First-principles data

Crystal & Space group & System & Functional & Remark & Highest zone-center phonon frequency [cm⁻¹] \\
\hline
VMoIrCu & Pmmm & - & HSE06 & without LO-TO splitting & 275 \\
ZrV3C4 & Pm-3m & on the lattice of TaV3C4 & GFN1-xTB (tight binding) & without LO-TO splitting & 1232 \\
Rb$_2$AgAuTe$_2$ & P$\bar{6}$m2 & - & HSE06 & without LO-TO splitting & 141 \\
YLuV2Se8 & I-4 & -0.75% biaxial strain in the (001) plane & r2SCAN & without LO-TO splitting & 353 \\
Sc$_3$AsS$_2$Se$_4$ & Cm & - & r2SCAN+D3(BJ) & without LO-TO splitting & 328 \\
InAsS & P2$_1$/m & - & PET-OMAD-S (machine-learned potential) & without LO-TO splitting & 265 \\
Si$_4$GeC$_3$ & P$\bar{4}$3m & - & optB88-vdW & doubtful: the result may have an error that comes from the set-up or the analysis; without LO-TO splitting & 668 \\
KSrHgAs & F-43m & - & PET-MAD-S 1.6 (machine-learned potential) & without LO-TO splitting & 145 \\